At the r2SCAN+rVV10 level, C8H8BrNOTe (space group C2/c) shows a number of electrons in occupied 4p states per Br atom of 5.4 and an occupied Br 4p band centre relative to the VBM of -1.61 eV. At the r²SCAN level, Sc2ZrRh5Si2 (space group P4/mbm) shows a number of electrons in occupied 3d states per Sc atom of 1.7, an occupied Sc 3d band centre relative to EF of -2.60 eV, a number of electrons in occupied 4d states per Zr atom of 2.9, an occupied Zr 4d band centre relative to EF of -2.85 eV, a number of electrons in occupied 4d states per Rh atom of 8.4 and an occupied Rh 4d band centre relative to EF of -3.20 eV. According to r²SCAN, C15b CaMgNi4 has a number of electrons in occupied 3d states per Ni atom of 9.0 and an occupied Ni 3d band centre relative to EF of -1.78 eV. According to r²SCAN, ZnInGaSeS3 (space group P1) has a number of electrons in occupied 3d states per Zn atom of 10, an occupied Zn 3d band centre relative to the VBM of -6.04 eV, a number of electrons in occupied 5s states per In atom of 1.0, an occupied In 5s band centre relative to the VBM of -5.96 eV, a number of electrons in occupied 5p states per In atom of 1.5 and a number of electrons in occupied 4s states per Ga atom of 1.0.